DFT results

Q: What does r2SCAN meta-GGA give for pyrite-type PtSb$_2$?
A: The unit-cell parameter a is 6.501 Å.
In the lab, PtSb2 (Pa-3) shows a = 6.43 Å (300 K).

Q: What does r2SCAN meta-GGA give for Pb replacing Ag in delafossite LuAgO$_2$ (substituted fraction x = 1/7) (remark: doubtful: it includes the strain energy of another functional's geometry)?
A: The energy of substitution is 0.60 eV.

Task: estimate the DFT (PBE) result for the (11-20) surface of CuPt-ordered InGaAs2 in R3m (4.2 Å film).
Answer: ionisation energy 5.03 eV

Task: estimate the PET-MAD-S 1.6 (machine-learned potential) result for In2AlPAs2 in Cm.
Answer: G$_H$ 31.69 GPa and Hill Young's modulus E$_H$ 81.49 GPa